Calculated properties

low-cristobalite SiO2 (101) facet terminated by single silanols at 4.9/nm², surface O atom (bonded to H and Si, and to Ga of the adsorbate; donating an H bond to O; level with the adsorbate-free surface's top heavy atom) beside the adsorbed product of the step O-GaMe2* + O3 → O-GaMe(CH2-OOOH)* (earlier: GaMe3 binds at O-H and loses Me as CH4), coverage 0.61 per nm² by r2SCAN on r2SCAN+rVV10 geometries (remark: the product may have lower forms) -> O Bader charge (ground state) -1.48 e, Bader charge on core-ionised O, counting the hole's positive charge -0.92 e
monoclinic HfO2 (space group P21/c), F_{O}–Sn_{Hf} pair, charge +1, on the O site with 3 Hf at 2.04 to 2.14 Å by DFT (r2SCAN) -> Q_O (Bader, single atom at r = 4.1 Å from the defect centre) -1.34 e, Q_O (Bader, single atom at r = 4.8 Å from the defect centre) -1.34 e